First-principles data

Cu6MnWSe8 in P-4m2, neutral Se_Cu (site 2 of 3), pure-element reservoirs, 32-atom supercell; DFT-PBEsol; E_form: 1.58 eV
Cs4Rb2SbBi in P-6m2, neutral Vac_Rb (9-fold site), pure-element reservoirs, 32-atom supercell; PET-MAD-S 1.6 (machine-learned potential); E_form: 1.05 eV
MgLa2Y in C2/m, neutral La vacancy (13-fold site), 32-atom cell, from the pure elements; MACE-MPA-0 (machine-learned potential); E_form: 1.60 eV
Ca2RuIr3Si4 in P-4m2, neutral Vac_Ru, pure-element reservoirs, 40-atom supercell; DFT-PBEsol; E_form: 1.74 eV
Gd2ZnO4 in C2/m, neutral Vac_Zn, pure-element reservoirs, 28-atom supercell; MACE-MPA-0 (machine-learned potential); E_form: 3.46 eV
Rb2Zn3O4 in C2/c, neutral Vac_Zn (site 2 of 2), pure-element reservoirs, 36-atom supercell; r2SCAN+D3(BJ); E_form: 5.38 eV
YSc3C2S2 in P3m1, neutral C_S (next to 3 Sc and 3 Y), pure-element reservoirs, 32-atom supercell; DFT-PBEsol; E_form: 6.17 eV
In4NP3 in Pmm2, neutral P_N, pure-element reservoirs, 32-atom supercell; DFT-r2SCAN; E_form: -1.07 eV